r2SCAN+U run on CeTi2O6 (C2/m) finished: density = 4.91 g/cm³, energy above competing phases = 7 meV/atom
r2SCAN run on tetragonal HgPd3 (I4/mmm) finished: density = 13.39 g/cm³, energy above competing phases = 9 meV/atom, cohesive energy = 3.35 eV/atom, states at Fermi level = 0.99 per eV per atom
r2SCAN+rVV10 run on rhombohedral ordered Hg0.5Zn0.5O (R-3m) finished: density = 9.34 g/cm³, energy above competing phases = 49 meV/atom, cohesive energy = 3.04 eV/atom
r2SCAN run on NaSbO3 (R-3c) finished: density = 5.60 g/cm³, energy above competing phases = 61 meV/atom, cohesive energy = 4.16 eV/atom [expt.: NaSbO3 (brizziite, R-3): density 4.82 g/cm³ (specific gravity)]
r2SCAN+rVV10 run on orthorhombic AlTaSi38C40 (Pmm2) finished: density = 3.49 g/cm³, energy above competing phases = 38 meV/atom, cohesive energy = 6.59 eV/atom
r2SCAN run on tetragonal TaGaO4 (I4_1md) finished: density = 8.03 g/cm³, cohesive energy = 6.34 eV/atom
r2SCAN run on V5Ni2Si (Pmm2) finished: density = 6.80 g/cm³, energy above competing phases = 49 meV/atom, cohesive energy = 4.97 eV/atom, states at Fermi level = 0.83 per eV per atom
r2SCAN+rVV10 run on trigonal Hf15N16 (P-3m1) finished: density = 13.16 g/cm³, energy above competing phases = 38 meV/atom, cohesive energy = 7.67 eV/atom, states at Fermi level = 0.24 per eV per atom
r2SCAN run on rhombohedral MgSO4 (R-3c), treated as non-magnetic finished: density = 2.76 g/cm³, cohesive energy = 4.77 eV/atom [expt.: MgSO4 (orthorhombic): density 2.908 g/cm³ (calculated from unit cell, X-ray); MgSO4 (phase not stated): cohesive energy 2708.1 kJ/mol, or 4.6779 eV per atom (enthalpy of atomisation at 298 K)]
r2SCAN+rVV10 run on orthorhombic WYB4 (Pbam) finished: density = 8.29 g/cm³, energy above competing phases = -44 meV/atom, cohesive energy = 6.97 eV/atom
r2SCAN+rVV10 run on rhombohedral Ga6InNi6Hf (R-3m) finished: density = 8.91 g/cm³, energy above competing phases = 164 meV/atom, cohesive energy = 4.37 eV/atom, states at Fermi level = 0.40 per eV per atom
r2SCAN run on tetragonal ordered Mg0.25Cd0.75Te (I-42m) finished: density = 5.19 g/cm³, energy above competing phases = 2 meV/atom, cohesive energy = 2.44 eV/atom
r2SCAN run on triclinic Sc22CsC17 (P-1) finished: density = 3.50 g/cm³, cohesive energy = 5.98 eV/atom, states at Fermi level = 0.369 per eV per atom
PBEsol run on hexagonal GaCo3Zr2 (P6_3/mmc) finished: density = 8.58 g/cm³, energy above competing phases = 8 meV/atom, states at Fermi level = 0.90 per eV per atom
PBEsol run on orthorhombic Y3CsGe5 (Cmcm) finished: density = 5.37 g/cm³, energy above competing phases = 112 meV/atom, states at Fermi level = 0.46 per eV per atom
r2SCAN run on monoclinic SiS2 (C2/c) finished: density = 2.11 g/cm³, energy above competing phases = 28 meV/atom, cohesive energy = 4.26 eV/atom [expt.: SiS2 (Ibam): density 2020 kg/m³, or 2.02 g/cm³ (298 K), cohesive energy 4.21 eV per atom (heats of formation)]
PBEsol run on MgRu2Al2 (I4/mmm) finished: density = 6.50 g/cm³, energy above competing phases = 130 meV/atom, states at Fermi level = 0.54 per eV per atom
r2SCAN+rVV10 run on monoclinic ScCa2NaSb2N6 (C2/m) finished: density = 5.25 g/cm³, energy above competing phases = 80 meV/atom, cohesive energy = 4.43 eV/atom
r2SCAN+rVV10 run on trigonal Bi11GdGe12Te36 (P321) finished: density = 6.43 g/cm³, energy above competing phases = 3 meV/atom, cohesive energy = 3.10 eV/atom
r2SCAN+rVV10 run on La8CuTe7 (Fm-3m) finished: density = 6.47 g/cm³, energy above competing phases = 17 meV/atom, cohesive energy = 5.08 eV/atom, states at Fermi level = 0.69 per eV per atom
r2SCAN run on rhombohedral Hg2Sc3C2 (R-3m), treated as non-magnetic finished: density = 7.54 g/cm³, cohesive energy = 4.60 eV/atom, states at Fermi level = 0.286 per eV per atom
r2SCAN run on cubic Na4Ga3Ge3O12BH4 (P-43n) finished: density = 3.20 g/cm³, energy above competing phases = 78 meV/atom, cohesive energy = 4.40 eV/atom
r2SCAN run on rhombohedral CoGeTe (R3) finished: density = 7.66 g/cm³, energy above competing phases = 255 meV/atom, cohesive energy = 3.51 eV/atom, states at Fermi level = 0.50 per eV per atom
r2SCAN run on rhombohedral Au3PtTa2Ti4C4 (R-3m) finished: density = 12.14 g/cm³, energy above competing phases = 42 meV/atom, cohesive energy = 6.54 eV/atom, states at Fermi level = 0.42 per eV per atom